Calculated properties

According to DFT-PBE, MgMoO6Sr2 (space group I4/m, no. 87) has a calculated density of 5.15 g/cm3, a ΔE vs. competing phases of -10 meV/atom and a cohesive energy Ec of 5.62 eV per atom.
At the DFT-PBE level, N2NdTi (space group R-3m, no. 166) shows a calculated density of 7.14 g/cm3, a ΔE vs. competing phases of 174 meV/atom and a DOS at EF of 0.31 per eV per atom.
At the DFT-r2SCAN level, Hg3InRb2 (space group R-3m, no. 166) shows a calculated density of 7.58 g/cm3, a ΔE vs. competing phases of 59 meV/atom, a cohesive energy Ec of 1.10 eV per atom and a DOS at EF of 0.47 per eV per atom.
At the DFT-r2SCAN level, RbTl4Br5 (space group P3m1) shows a calculated density of 5.33 g/cm3, a ΔE vs. competing phases of 53 meV/atom and a cohesive energy Ec of 2.70 eV per atom.
At the DFT-r2SCAN level, Ge2MnNiTh (space group I-4m2, no. 119) shows a calculated density of 9.18 g/cm3, a cohesive energy Ec of 4.94 eV per atom and a DOS at EF of 0.441 per eV per atom.
At the DFT-r2SCAN level, CCaO3 (space group P213, no. 198) shows a calculated density of 2.67 g/cm3, a ΔE vs. competing phases of 57 meV/atom and a cohesive energy Ec of 6.02 eV per atom. Measurements on CCaO3 (R-3c) find a density of 2.7 g/cm³ (298 K) and a cohesive energy of 2850 kJ/mol (standard enthalpy of atomization).
According to r²SCAN+rVV10, MnS2 (space group P-3m1) has a calculated density of 3.60 g/cm3, a ΔE vs. competing phases of -58 meV/atom and a cohesive energy Ec of 4.00 eV per atom. Experimentally, MnS2 (hauerite, Pa-3) has a density of 3.46 g/cm³ (from specific gravity).
At the DFT-r2SCAN level, F4HSc (space group C2/m, no. 12) shows a calculated density of 2.22 g/cm3 and a cohesive energy Ec of 5.01 eV per atom.